When Sn4NiPd(101) (P4/mmm) (7.3 Å thick layer) is calculated with DFT (r2SCAN), the mean NN distance is 2.687 angstrom, the geometric slab thickness excluding atomic radii is 5.572 angstrom and the min. internuclear distance is 2.619 angstrom.
We ran DFT-PBEsol on the (11-20) surface of PtNi3 (R-3m) (5.2 Å film) and found that its mean NN distance is 2.389 angstrom, its geometric slab thickness excluding atomic radii is 4.059 angstrom and its min. internuclear distance is 2.339 angstrom.
We ran r2SCAN+D3(BJ) on a two-dimensional (2D) nanosheet of Co2AsTe2 (P63/mmc) (3 ML) and found that its mean NN distance is 2.454 angstrom, its geometric thickness (center to center of the outermost atoms) is 22.05 angstrom and its average spacing between adjacent layers is 8.395 angstrom.
We ran DFT-PBEsol on Zn5Pt6Mn(010) (Cmmm) (12.0 Å thick layer) (remark: not the ground state) and found that its mean NN distance is 2.620 angstrom, its geometric slab thickness excluding atomic radii is 10.26 angstrom and its min. internuclear distance is 2.570 angstrom.
When BaAsF(001) (Cmcm) (10.7 Å thick layer) is calculated with DFT (r2SCAN), the mean NN distance is 2.516 angstrom, the geometric slab thickness excluding atomic radii is 8.582 angstrom and the min. internuclear distance is 2.348 angstrom.
When Sr2Ag2PBi(11-20) (P3m1) (9.3 Å thick layer) is calculated with DFT-PBEsol, the mean NN distance is 2.749 angstrom, the geometric slab thickness excluding atomic radii is 8.284 angstrom and the min. internuclear distance is 2.411 angstrom.
We ran DFT (r2SCAN) on Sn4Cu2Sr3(001) (C2/m) (9.1 Å thick layer) and found that its mean NN distance is 2.947 angstrom, its geometric slab thickness excluding atomic radii is 6.585 angstrom and its min. internuclear distance is 2.665 angstrom.
When CuYBC(100) (P4/nmm) (5.3 Å thick layer) is calculated with DFT (r2SCAN), the mean NN distance is 1.870 angstrom, the geometric slab thickness excluding atomic radii is 3.572 angstrom and the min. internuclear distance is 1.409 angstrom.
We ran DFT-PBEsol on a thin (11-20)-oriented layer of AlCu2Ba (ca. 13 Å thick, in the ordered crystal's own setting, outermost Ba sites occupied by Ca) and found that its mean NN distance is 2.614 angstrom, its geometric thickness (center to center of the outermost atoms) is 10.57 angstrom and its distance from a substituent to the closest unsubstituted atom of the slab is 2.975 angstrom.
When a thin (100)-oriented layer of Co5Ta4 (approximately 12 Å thick, {110} in cubic notation, with ruthenium replacing the outermost cobalt) is calculated with DFT-PBEsol, the mean NN distance is 2.498 angstrom, the geometric thickness (center to center of the outermost atoms) is 11.24 angstrom and the distance from a substituent to the closest unsubstituted atom of the slab is 2.505 angstrom.
We ran DFT (r2SCAN) on In6Ag7(10-11) (R-3m) (14.4 Å thick layer) and found that its mean NN distance is 2.842 angstrom, its geometric slab thickness excluding atomic radii is 14.20 angstrom and its min. internuclear distance is 2.710 angstrom.
We ran hybrid DFT (HSE06) on the (110) surface of TlCuHfS3 (Cmcm) (3.5 Å film) and found that its mean NN distance is 2.372 angstrom, its geometric slab thickness excluding atomic radii is 2.139 angstrom and its min. internuclear distance is 2.192 angstrom.